Within PBE, a (100)-oriented GaSb surface (#119) (11.1 Å film) is found to have a mean distance to the nearest neighbour of 2.898 Å, a distance between the film's outermost nuclei of 9.208 Å and a shortest distance between two atoms of 2.893 Å.
A two-dimensional crystal of WTaS<sub>4</sub> (#51) (1 layer) was studied in PBE+D3(BJ), where its mean distance to the nearest neighbour equals 2.427 Å, its height between the outermost atoms equals 3.145 Å, its lattice constant a equals 3.245 Å and its lattice constant b equals 5.633 Å.